DFT results

| crystal | system | functional | remark | result |
|---|---|---|---|---|
| the reaction Sc(MeCp)* + H* → Sc* + MeCpH* on Al/Sc-terminated Al3Sc(111) | MeCpH: 1-methylcyclopentadiene | rev-vdW-DF2 | this method missed its lab check; only an estimate, as no saddle converged | activation barrier from the separately adsorbed reactants 2.62 eV |
| the reaction NH3* → NH2* + H* on Ir(111) precovered with 1.9 acac per nm² | 1.61 nm² cell, acac: acetylacetonate | harmonic transition-state theory on rev-vdW-DF2 | this method missed its lab check on clean surfaces' barriers; any barrier to entering the layer is left out | log10 of the reaction probability per collision from the gas (300 °C, if the layer doesn't block it) -1.8 |
| dehydrated amorphous SiO2 with strained, exposed Si sites and 1.4 free OH/nm² | O atom (bonded to C and Hf, and to Si of the surface; O-C 1.44 Å, O-Hf 2.14 Å, O-surface Si 1.75 Å) of intact adsorbed Hf(OMe)4, surface coverage 0.69 nm⁻² | r²SCAN+rVV10 | one small patch, and a learned potential made the glass; the surface is metastable, as it has a lower form; at best metastable, as a reacted form is lower | height above the adsorbate-free surface's top heavy atom 0.2 Å |
| amorphous In-Ga-Zn oxide (In:Ga:Zn = 1:1:2) | In atom (with a share of the trapped electrons; neighbours O at 2.16, 2.19, 2.30, 2.56 and 2.57 Å; nearest metal Zn at 2.77 Å; 2.01 Å from the defect) at an O vacancy (charge 0; the missing O was bonded to 2 In and 2 Zn; nearest metals Zn at 1.7 Å, In at 2.0 Å, In at 2.1 Å, Zn at 2.4 Å and In at 3.2 Å) | LAK ΔSCF on r²SCAN geometries | not checked against measurements; a learned potential made the glass | core-level In 3d binding-energy shift (relative to its element's mean in the defect-free film) -0.16 eV |
| amorphous In-Ga-Zn oxide (In:Ga:Zn = 2:1:1) | Zn atom (bonded to 3 O and 1 H; to 4 O without the defect; 1.78 Å from the defect) at an O vacancy holding one H (charge +1; as H on metal; the missing O was bonded to 2 Ga and 1 Zn; nearest metals Ga at 1.9 Å, Zn at 1.9 Å, Ga at 2.4 Å, Ga at 2.4 Å and Ga at 3.4 Å) | HSE06 on r²SCAN geometries | such values missed their lab check; a learned potential made the glass; the sign means little, as η is near 1 | quadrupole coupling C_Q of ⁶⁷Zn -17.7 MHz |
| gas-phase dissociative electron attachment e⁻ + InMeBr2 → InBr2⁻ + CH3 | - | PBE0-D3(BJ)//ωB97X-D3(BJ) | not checked against measurements | thermochemical threshold energy at 0 K -0.71 eV |
| wurtzite Al0.75Sc0.25N with Zn on 12.5% of the cation sites and compensating vacancies on 4.17% of the N sites | stress-free, one quasi-random Al30Sc12Zn6N46 cell | HSE06 | - | longitudinal sound speed along c at open circuit 8.30 km/s |
| Mo(110) slab with a p(2×1) array of O adatoms in threefold-coordinated hollows (½ monolayer) | surface Mo atom (bonded to O and 10 Mo, and to O of the adsorbate; 1.1 Å below the adsorbate-free surface's top heavy atom; one of 2 alike) beside intact adsorbed hexafluoroacetylacetone (enol), surface coverage 0.89 nm⁻² | r²SCAN+rVV10 | at best metastable, as a reacted form is lower | bond length Mo-O 2.05 Å; shortest bond length Mo-Mo 2.60 Å; longest bond length Mo-Mo 3.21 Å; bond length Mo-O (to the adsorbate) 2.34 Å |
| wurtzite AlN with 16.7% Dy on the cation sublattice | 0 GPa, Al40Dy8N48 quasirandom supercell, single configuration | r²SCAN | the same calculation in r2SCAN+rVV10 missed its lab check | electromechanical coupling kt² 8.4 % |
| gas-phase DEA reaction SnCl2(OH2) + e⁻ → SnCl(OH2) + Cl⁻ | - | B2GP-PLYP-D3(BJ)//ωB97X-D3(BJ) | not checked against measurements | thermochemical threshold energy at 0 K 0.63 eV |
| amorphous indium gallium zinc oxide with an atomic ratio of In:Ga:Zn = 3:1:2 | H atom (neighbours In at 1.84 Å (which has 4 O), In at 2.25 Å (3 O); nearest O at 2.70 and 2.95 Å) at an O vacancy holding one H (charge 0; as H on metal; the missing O was bonded to 3 In; nearest metals In at 2.0 Å, In at 2.2 Å, In at 2.4 Å, Zn at 3.4 Å and Zn at 3.5 Å) | LAK on r²SCAN geometries | not checked against measurements; a learned potential made the glass; it may ionize in a larger cell; this form is never the stable one in HSE06 | isotropic ¹H hyperfine coupling 51.6 MHz; principal ¹H hyperfine value (smallest in size) 44.1 MHz; principal ¹H hyperfine value (middle in size) 44.9 MHz; principal ¹H hyperfine value (largest in size) 65.6 MHz |
| Ni(CH2CHCH2)2 + Zn(C2H5)2 → Ni(CH2CHCH2)(C2H5) + Zn(CH2CHCH2)(C2H5) (gas-phase ligand exchange) | - | transition-state theory with Eckart tunneling on ωB97M-V//ωB97X-D3(BJ) | not checked against measurements | log10 of the reaction probability per collision (100 °C, high-pressure limit) -11.5; log10 of the reaction probability per collision (200 °C, high-pressure limit) -8.9; log10 of the reaction probability per collision (300 °C, high-pressure limit) -7.9; log10 of the reaction probability per collision (400 °C, high-pressure limit) -7.6 |
| K substituting for Li at a (11-20)-oriented 180° domain wall in R3c LiNbO3 | Y-type wall, q = 0, defect at (0.25, 0.25, 0.25) in the rhombohedral cell of the paraelectric parent, 82 Å² of wall per defect | HSE06 on r²SCAN+rVV10 geometries | not checked against measurements | barrier for the wall to step through the defect (easier direction) 0.071 eV; barrier for the wall to step through the defect (harder direction) 0.148 eV; highest overall climb for the wall to pass the defect (easier direction) 0.307 eV; highest overall climb for the wall to pass the defect (harder direction) 0.308 eV; barrier for the same area of wall without the defect 0.219 eV |
| Janus 2H WSSe monolayer (no substrate) with substitutional Cl_S | - | HSE06 | such sites, shapes and spins missed their lab check | net spin moment (charge +1) 0.0 μB; distance from the Cl atom to its nearest neighbour, W (charge +1) 2.47 Å; Bader charge of the Cl atom (charge +1) -0.54 e; net spin moment (charge 0) 1 μB; distance from the Cl atom to its nearest neighbour, W (charge 0) 2.48 Å; Bader charge of the Cl atom (charge 0) -0.56 e |
| AlMe3 adsorbed on AlN(10-10), with one OH on each top Al and one H on each top N | coverage 1.08 per nm², intact | HSE06-D3//r²SCAN+rVV10 | not checked against measurements; the surface is metastable, as it has a lower form | adsorption energy (against half a free Al2Me6 molecule) -0.97 eV |
| amorphous indium gallium zinc oxide with an atomic ratio of In:Ga:Zn = 2:1:2 | O atom (bonded to 1 In and 3 Zn at 1.98 to 2.11 Å), defect-free quenched configuration #4 | LAK on r²SCAN geometries | such values missed their lab check; a learned potential made the glass | quadrupole coupling C_Q of ¹⁷O -3.66 MHz |
| vacuum-separated HfO2 (001) slab containing 6 cation layers and constructed from the monoclinic structure (space group P21/c) | NH substituted for O on both faces, 2 per face per 26 Å² cell | r²SCAN+rVV10 | not checked against measurements | effective coordination number in cation layer 1 (counted from the surface, mean of both faces) 5.0; effective coordination number in cation layer 2 (counted from the surface, mean of both faces) 6.6; effective coordination number in cation layer 3 (counted from the surface, mean of both faces) 6.7 |
| Si–H bond cleavage in SiH(SiH3)2-H (Si cluster model) by H2O in aqueous solution | model with 3 extra explicit waters, reacting associatively in pure water | r²SCAN-D4/SMD//B3LYP-D4 | this method missed its lab check | Gibbs energy barrier at 25 °C (largest rise from the reactants or any minimum reached first) 110.8 kJ/mol; log10 of the Eyring rate per bond in s⁻¹ (25 °C, in pure water) -6.6 |
| a-InGaZnO4 at a low density of 4.75 g/cm³ | H atom (neighbours Zn at 1.68 Å (which has 3 O), Ga at 1.95 Å (4 O); nearest O at 2.62 and 2.69 Å) at interstitial H (charge 0; as H on metal; nearest metals Zn at 1.7 Å, Ga at 2.0 Å, Zn at 3.3 Å, Zn at 3.7 Å and In at 3.7 Å) | r²SCAN | a learned potential made the glass; the structure isn't a minimum in HSE06; this form is never the stable one in HSE06 | isotropic ¹H hyperfine coupling 509 MHz; principal ¹H hyperfine value (smallest in size) 506 MHz; principal ¹H hyperfine value (middle in size) 508 MHz; principal ¹H hyperfine value (largest in size) 512 MHz |
| polar orthorhombic (Pca21) HfO2 with Zr on 25% of the cation sites, with the dopants filling adjacent cation planes in turn, normal to the polar phase's b axis | stress-free, Hf24Zr8O64 cell | r²SCAN+rVV10 | - | volume per cation site 33.29 Å³; mean polar displacement of the anions from their fluorite sites 0.288 Å |
| CH3CH2CH3 adsorbed on Al/Co-terminated CoAl(110) | - | detailed balance with unit sticking on optB88-vdW//rev-vdW-DF2 | the same calculation in rev-vdW-DF2 missed its lab check on binding energies | log10 of the desorption rate constant in s⁻¹ (200 °C) 11.2; log10 of the desorption rate constant in s⁻¹ (300 °C) 11.9; log10 of the desorption rate constant in s⁻¹ (400 °C) 12.3 |
| Rh(C2H5)F* fragmentation step giving RhF* + C2H5* on a RhAl(110) slab with an Al/Rh mixed termination | - | r²SCAN+rVV10//rev-vdW-DF2 | this method puts whole depositions too far uphill | reaction energy (each species adsorbed separately) 0.78 eV |
| anatase titania | Cu_{Ti} center, charge +1, spin 2, about Cs symmetry, nucleus: O with 2 Ti at 1.92 Å and 1 Cu at 1.96 Å, 1.96 Å from the atom with the most spin | PBEsol on HSE06 geometries | a lower, rearranged state exists | isotropic ¹⁷O hyperfine coupling a -10.3 MHz; axial ¹⁷O hyperfine coupling b (A∥ = a + 2b) -7.64 MHz; net spin on the atom (in its Voronoi cell) 0.194 electrons |
| reaction Ru(EtCp)2(g) + 5/2 (CH3)3CNH2(g) → Ru(s) + 43/4 C2H4(g) + 5/2 HCN(g) | - | CCSD(T) with measured sublimation enthalpies | - | reaction enthalpy at 298 K 11.31 eV |